Calculated properties

LuC(331) surface (Fm-3m, no. 225) by DFT (r2SCAN) → workfunction 2.5 eV
In2ZrS4 (Imma, no. 74) by DFT (r2SCAN) → shear modulus 11 GPa, Young's modulus E 30 GPa
Fe6Si6H (P3, no. 143) by DFT (r2SCAN) → enthalpy of formation -0.2 eV/atom
Ni2Ga3Ge (Pnma, no. 62) by DFT (r2SCAN) → second-highest principal plasma energy divided by the highest 0.94, fraction of incident solar radiation absorbed by a flat surface 30 %, light transmittance τ_v of a layer of thickness 10 nm under daylight illumination 33 %, −Re(ε)/Im(ε) at a wavelength of 800 nm 1.91, R(800 nm) 81 %, reflectance contrast between polarisations at 800 nm 0 points